Calculations on Sr2Pb2Cu3CmO8 (space group No. 10) with r2SCAN yield a computed bandgap energy of 0.43 eV. With r2SCAN, we obtain for AlNi3Mg2 (space group No. 194) a computed bandgap energy of 0.00 eV. With HSE06, we obtain for PaU2O8 (space group Pmma) a computed bandgap energy of 2.57 eV. Calculations on CaAsF7 (space group No. 2) with HSE06 yield a computed bandgap energy of 7.39 eV.